Calculated properties

When NOV2 (R-3m) is calculated with DFT-PBE, the ρ_calc is 5.89 g/cm3, the energy relative to competing phases is 209 meV per atom, the cohesive energy (E_coh) is 6.16 eV/atom and the Fermi-level density of states is 0.83 per eV per atom.
When AsGaSi2 (I-42d) is calculated with r2SCAN+rVV10, the net spin moment is 0.00 Bohr magnetons per atom.
We ran r2SCAN+rVV10 on bromine nitrate (Pnma) and found that its ΔH_f is -0.10 eV/atom.
When CeO6U2 (P3m1) is calculated with r2SCAN+U, the ΔH_f is -3.73 eV/atom.